{"formula": "CdHg3Te4", "sg": "P-43m", "xc": "r2SCAN+D3(BJ)", "remark": "doubtful: it includes the strain energy of another functional's geometry", "energy of mixing from CdTe and HgTe in the F-43m structure [meV/atom]": 4.250}
{"formula": "CdHgTe2", "sg": "P-4m2", "xc": "SCAN", "remark": "doubtful: it includes the strain energy of another functional's geometry", "energy of mixing from CdTe and HgTe in the F-43m structure [meV/atom]": 6.758}